Calculated properties

Task: estimate the hybrid DFT (HSE06) result for the (11-20) surface of LaAuAs (P63/mmc) (6.6 Å film) (remark: doubtful: it includes the strain energy of another functional's geometry).
Answer: surface energy 0.85 J/m2